DFT results

Calculations on the reaction Mo(PhEt)2 → C16H19Mo* + H* (by C-H scission; Mo(PhEt)2 = bis(ethylbenzene)molybdenum) at a full inhibitor layer of aniline (bound by aniline → C6H6N* + ½ H2; 2.6 per nm²) on bare Mo(110) slab (surface cell area 1.54 nm²) with rev-vdW-DF2//r²SCAN+rVV10 (remark: not checked against measurements; a spectator ligand has slipped on or left its metal; a structure isn't fully relaxed; an unconfirmed saddle; the inhibitors move aside, over an unknown barrier) yield an apparent activation energy relative to the separated reactants of 2.01 eV and an E_TS(inhibited) − E_TS(uninhibited), each at its best site of 5.10 eV.
Calculations on the reaction O-H* + MoCl5 → O-MoCl4* + HCl at a full inhibitor layer of trimethoxy(propyl)silane (bound by Si(nPr)(OMe)3 + H* → SiC5H13O2* + CH4O; 2.3 per nm²) on hydroxylated m-ZrO2(-111) surface (4.5 bridging OH/nm²) (surface cell area 1.33 nm²) with optB88-vdW//r²SCAN+rVV10 (remark: not checked against measurements; a higher saddle may lie on the way; from a constrained structure, not a true saddle) yield an apparent activation energy relative to the separated reactants of 2.29 eV, a reaction barrier from the adsorbed state of 2.85 eV and an E_TS(inhibited) − E_TS(uninhibited), each at its best site of 4.17 eV.